Task: estimate the r2SCAN+U result for Zn2Co3O8 (P6_3mc, No. 186).
Answer: B/G 2.58, compressional wave velocity 6.90 km/s, vt 3.49 km/s, average acoustic velocity 3.91 km/s, TD 545 K and amorphous limit of the lattice thermal conductivity 1.7 W m-1 K-1

Task: estimate the DFT (r2SCAN) result for CrIrGa2 (Fm-3m, No. 225).
Answer: dNN(Cr–Ga) 2.63 Å and dNN(Ir–Ga) 2.63 Å

Task: estimate the DFT (r2SCAN) result for CaAu6Al4 (P-6m2, No. 187).
Answer: bare plasma frequency ωpl 5.53 eV, square root of the mean-square Fermi velocity 7.90 ×10⁵ m/s, product of resistivity and mean free path 14.2 ×10⁻¹⁶ Ω m², lowest Drude plasma frequency 5.28 eV, Drude plasma energy (maximum over directions) 6.00 eV and ρ × λ (best axis) 12.6 ×10⁻¹⁶ Ω m²

Q: What does DFT (r2SCAN) give for Pd7Ga2Sn (I4/mmm)?
A: The ρλ along the worst axis is 21.3 ×10⁻¹⁶ Ω m².